r2SCAN meta-GGA predicts that orthorhombic Fe2 Ga2 Ir2 Ti1 Zr1 (space group No. 23) has a heat of formation of -0.5 eV atom⁻¹.
DFT (PBEsol) gives triclinic Ga1 In3 O12 Y4 (space group No. 2) a heat of formation of -2.7 eV atom⁻¹.
SevenNet-l3i5 (machine-learned potential) gives rhombohedral F6 K1 Re1 (space group No. 166) a heat of formation of -2.5 eV atom⁻¹.
HSE06 hybrid DFT predicts that hexagonal Bi2 Cs4 K1 Rb1 (space group No. 189) has a heat of formation of -0.4 eV atom⁻¹.
RPA@PBEsol gives orthorhombic B3 W2 (space group No. 63) (remark: doubtful: it includes the strain energy of another functional's geometry) a heat of formation of -0.2 eV atom⁻¹.
HSE06 hybrid DFT gives cubic Ga1 Mg1 Pd2 (space group No. 225) a heat of formation of -0.9 eV atom⁻¹.
PET-OMat-S (machine-learned potential) predicts that cubic In4 Ir1 (space group No. 229) has a heat of formation of 0.0 eV atom⁻¹.
DFT (PBEsol) predicts that Ca2CuInO3S (space group P4/nmm) has a heat of formation of -1.8 eV atom⁻¹.
HSE06 hybrid DFT predicts that monoclinic Hf1 S4 Sn1 (space group No. 10) (remark: doubtful: it includes the strain energy of another functional's geometry) has a heat of formation of -1.0 eV atom⁻¹.
HSE06 hybrid DFT predicts that zinc-blende InSb (space group F-43m) (remark: doubtful: it includes the strain energy of another functional's geometry) has a heat of formation of -0.2 eV atom⁻¹. As measured, it has a formation enthalpy of -7.44 kcal/mol (298 K).
DFT (PBEsol) predicts that cubic Cu3 O4 Zn1 (space group No. 223) has a heat of formation of -0.7 eV atom⁻¹.
TM predicts that tetragonal Ag1 F1 Ge1 Se1 (space group No. 129) (remark: doubtful: the cell isn't fully relaxed) has a heat of formation of -0.8 eV atom⁻¹.
DFT (PBEsol) predicts that rhombohedral Nb4 Ru6 Ta3 (space group No. 166) has a heat of formation of -0.2 eV atom⁻¹.
BEEF-vdW gives monoclinic C6 Ti5 V1 (space group No. 12) (remark: doubtful: it includes the strain energy of another functional's geometry) a heat of formation of -0.8 eV atom⁻¹.
r²SCAN+D3(BJ) gives monoclinic ordered AlSe0.25S0.75 (space group No. 8) (remark: doubtful: it includes the strain energy of another functional's geometry) a heat of formation of -1.0 eV atom⁻¹.
DFT (PBEsol) gives monoclinic C3 Hf6 N1 (space group No. 5) a heat of formation of -1.0 eV atom⁻¹.
DFT (PBEsol) predicts that orthorhombic Ba4 Pd1 (space group No. 43) has a heat of formation of -0.3 eV atom⁻¹.
MACE-MPA-0 (machine-learned potential) predicts that orthorhombic Cr4 Mo1 Ta1 V2 (space group No. 47) has a heat of formation of 0.0 eV atom⁻¹.
DFT-LDA gives 1T-TaTe2 (space group P-3m1) a heat of formation of -0.3 eV atom⁻¹.
DFT (PBEsol) gives tetragonal Pb3 S5 Zn2 (space group No. 139) a heat of formation of -0.5 eV atom⁻¹.
DFT (PBEsol) gives cubic Ag1 Au1 Sn1 (space group No. 216) a heat of formation of -0.1 eV atom⁻¹.
DFT-LDA predicts that monoclinic Mg2 O8 Ru3 (space group No. 12) (remark: doubtful: it includes the strain energy of another functional's geometry) has a heat of formation of -1.8 eV atom⁻¹.
r2SCAN meta-GGA predicts that orthorhombic In2 S5 Sr2 (space group No. 46) has a heat of formation of -1.5 eV atom⁻¹.
optB88-vdW gives VMo3S7Se (space group Cm) (remark: doubtful: it includes the strain energy of another functional's geometry) a heat of formation of -1.1 eV atom⁻¹.
TM gives Ca3Ag2Sn2As4 (space group P-3m1) (remark: doubtful: it includes the strain energy of another functional's geometry) a heat of formation of -0.6 eV atom⁻¹.
DFT-LDA predicts that trigonal barium magnesium tantalum oxide (space group No. 164) (remark: doubtful: it includes the strain energy of another functional's geometry) has a heat of formation of -3.4 eV atom⁻¹.
AM05 predicts that tetragonal As3 Cd2 Rb1 Zn2 (space group No. 115) has a heat of formation of -0.2 eV atom⁻¹.
SevenNet-0+D3(BJ) (machine-learned potential) predicts that tetragonal titania (space group No. 141) has a heat of formation of -2.9 eV atom⁻¹. Experimentally, TiO2 (phase not stated) has a formation enthalpy of -944.7 kJ/mol (298 K).
vdW-DF predicts that SiSe (space group F-43m) has a heat of formation of 0.3 eV atom⁻¹.
RPA@r²SCAN gives trigonal H2 La2 S1 Te1 (space group No. 164) (remark: doubtful: it includes the strain energy of another functional's geometry) a heat of formation of -1.6 eV atom⁻¹.
MS0 predicts that CoNiAl2 (space group P4/mmm) has a heat of formation of -0.7 eV atom⁻¹.
RPA@PBEsol gives tetragonal Cu1 Hf1 Ti2 (space group No. 123) (remark: doubtful: it includes the strain energy of another functional's geometry) a heat of formation of 0.0 eV atom⁻¹.